Calculated properties

[vdW-DF-C09] RuRb₂F₆ (P3̄m1): N(E) within ~0.2 eV of EF = 0.811 states/eV per atom, DOS spin polarization near EF = -100 %, maximum local spin moment = 1.455 μ_B